DFT results

DFT-PBE run on SrBiSbO6 (P312) (remark: without LO-TO splitting) finished: highest zone-center phonon = 599 cm⁻¹
MACE-MPA-0 (machine-learned potential) run on Li2H6SeSO10 (P1) (remark: without LO-TO splitting) finished: highest zone-center phonon = 3620 cm⁻¹
GFN1-xTB (tight binding) run on SnSi3 (P-4m2), +2.25% strain along the [110] axis, no transverse cell relaxation (remark: without LO-TO splitting) finished: highest zone-center phonon = 435 cm⁻¹
MACE-MPA-0 (machine-learned potential) run on Pt3Co3Mo2 (Pmmm) (remark: without LO-TO splitting) finished: highest zone-center phonon = 207 cm⁻¹
MACE-MPA-0 (machine-learned potential) run on NiPtFeMn (Cmmm) (remark: without LO-TO splitting) finished: highest zone-center phonon = 237 cm⁻¹
SevenNet-0 (machine-learned potential) run on NiPt2IrSi4 (Pm) (remark: without LO-TO splitting) finished: highest zone-center phonon = 342 cm⁻¹
MACE-MPA-0+D3(BJ) (machine-learned potential) run on Al2NP (R3m) (remark: without LO-TO splitting) finished: highest zone-center phonon = 654 cm⁻¹
SevenNet-0 (machine-learned potential) run on AlGaCdSe4 (I-4) (remark: without LO-TO splitting) finished: highest zone-center phonon = 336 cm⁻¹
PBE+D3(BJ) run on MoWS3Se (P3m1) (remark: without LO-TO splitting) finished: highest zone-center phonon = 461 cm⁻¹
DFT-PBEsol run on TaScC2 (R-3m), (0001) biaxial strain, ε = +1.6% (remark: without LO-TO splitting) finished: highest zone-center phonon = 698 cm⁻¹
PET-OMat-S (machine-learned potential) run on GeSc2S2Te2 (I-4m2) (remark: without LO-TO splitting) finished: highest zone-center phonon = 260 cm⁻¹
DFT-PBE run on Ba3CaCl8 (Pm-3m) (remark: without LO-TO splitting) finished: highest zone-center phonon = 196 cm⁻¹